At the r²SCAN level, LaTiSbO6 (space group P312, No. 149) shows a mean phonon frequency (La) of 112 cm-1, a mean phonon frequency (Ti) of 310 cm-1, a mean phonon frequency (Sb) of 234 cm-1 and a mean phonon frequency (O) of 435 cm-1. According to r²SCAN, boron subphosphide (space group R-3m, No. 166) has a highest phonon frequency of 1067 cm-1, a mean phonon frequency of 688 cm-1, a Debye temperature of the mean phonon frequency of 1319 K, a widest phonon gap of 29 cm-1, a zero point energy of 127.9 meV/atom and an isochoric specific heat at 298 K of 0.830 J/(g K). Experimentally, it has a Debye temperature of 1160 K (boron carbide type, from elastic constants, sound velocities). At the HSE06 + SOC level, mobile holes (h⁺) in h-boron nitride shows a Seebeck coefficient at 600 K (doping 1e+18 per cm³) of 792 μV/K, a Seebeck coefficient at 600 K (doping 1e+19 per cm³) of 594 μV/K, a Seebeck coefficient at 600 K (doping 1e+20 per cm³) of 396 μV/K and a Seebeck coefficient at 600 K (doping 1e+21 per cm³) of 196 μV/K. According to r2SCAN+rVV10, K2PtCl6-type rubidium hexachlorozirconate has a rms displacement along one axis at 0 K (Rb) of 0.061 Å, a rms displacement along one axis at 0 K (Zr) of 0.044 Å and a rms displacement along one axis at 0 K (Cl) of 0.068 Å. At the HSE06 + SOC level, electrons in Al2GeSe (space group I-42d) shows a highest power factor over relaxation time (with a coefficient of at least 100 microvolt per K, 300 K) of 6.8 ×10¹⁰ W/(m K² s) and a highest power factor over relaxation time (with a coefficient of at least 100 microvolt per K, 900 K) of 45 ×10¹⁰ W/(m K² s). According to r²SCAN, technetium dioxide (space group P2_1/c, No. 14) (T = 600 K) has a median free path (heat carriers) of 33 nm, a median speed (heat carriers) of 3.9 km/s and a median lifetime (heat carriers) of 6.7 ps. At the r2SCAN+U level, K2FeP2O7 (space group P-42_1m, No. 113) shows a volume of 15 Å³ per atom. At the r²SCAN level, Zr4N (space group Cmce, No. 64) shows a mean linear thermal expansion at 300 K of 5.0 ppm/K, a mean linear thermal expansion from 300 to 1000 K of 5.4 ppm/K, a fully quasi harmonic thermal expansion at 300 K of 5.1 ppm/K, a mean Gruneisen parameter at 300 K of 0.91, a thermal pressure at 300 K of 1.7 MPa/K and a zero point swelling of 0.29 % of volume. According to r2SCAN+rVV10, BaLaCuSe3 (space group Pnma, No. 62) has a mean on site force constant (Ba) of 65 N/m, a mean on site force constant (La) of 123 N/m, a mean on site force constant (Cu) of 48 N/m and a mean on site force constant (Se) of 92 N/m. At the r²SCAN level, AgBi2RuO8 (space group Cmmm) (at 600 K) shows a frequency below which heat is carried in 100 nm grains (50%) of 70 cm-1 and a frequency below which heat is carried in 100 nm grains (90%) of 180 cm-1. At the r2SCAN+rVV10 and r2SCAN level, C7H5NdO7S (space group P-1, No. 2) shows a strongest infrared line of 3519 cm-1, a strongest infrared line's intensity of 1549 km/mol, a total infrared intensity of 12276 km/mol and a highest polar longitudinal frequency of 3566 cm-1. According to HSE06 + SOC, KSe3 (space group C2) has a undoped Seebeck coefficient (best conducting, 600 K) of -480 μV/K, a undoped Seebeck coefficient (best conducting, 900 K) of -390 μV/K, a undoped Seebeck coefficient (second, 600 K) of -64 μV/K, a undoped Seebeck coefficient (second, 900 K) of 320 μV/K, a undoped Seebeck coefficient (third, 600 K) of 400 μV/K and a undoped Seebeck coefficient (third, 900 K) of 42 μV/K. According to r2SCAN+U, In2CrVO6 (space group R3, No. 146) (T = 600 K) has a cubic forces at classical thermal displacements percent of harmonic of 22, a four phonon percent of heat carrying phonons scattering of 8 and a tunnelling percent of conductivity of 12. At the r2SCAN + SOC level, Zn3Al2Te6 (space group R3, No. 146) shows a undoped conductivity over relaxation time (900 K) of 0.00011 ×10¹⁸ per Ω m s. At the r2SCAN + SOC level, electrons in Cd3ZnO4 (space group P-43m) (remark: The undoped crystal's own electrons and holes change the coefficient by 10 μV/K or more up to 10¹⁸ per cm³ at 600 K and up to 10¹⁹ at 900 K, and the second set's often at heavier doping and lower temperature too. Those values hang on the gap, and on giving electrons and holes the same relaxation time. r2SCAN usually makes a gap too narrow. HSE06 gives these bands a gap of 1.21 eV) shows a highest power factor over relaxation time (300 K) of 0.85 ×10¹⁰ W/(m K² s), a highest power factor over relaxation time (600 K) of 2.7 ×10¹⁰ W/(m K² s) and a highest power factor over relaxation time (900 K) of 5.8 ×10¹⁰ W/(m K² s). According to r2SCAN + SOC, electron carriers in HfBe5 (space group P6/mmm, No. 191) (remark: The undoped crystal's own electrons and holes change the coefficient by 10 μV/K or more up to 10²¹ per cm³ at 300 K, up to 10²¹ at 600 K and up to 10²¹ at 900 K, and the second set's often at heavier doping and lower temperature too. Those values, of which some even have their sign reversed, hang on the overlap, and on giving electrons and holes the same relaxation time. HSE06 gives these bands no gap) has a Seebeck coefficient at 600 K (doping 1e+18 per cm³) of 16 μV/K, a Seebeck coefficient at 600 K (doping 1e+19 per cm³) of 16 μV/K, a Seebeck coefficient at 600 K (doping 1e+20 per cm³) of 16 μV/K and a Seebeck coefficient at 600 K (doping 1e+21 per cm³) of 13 μV/K.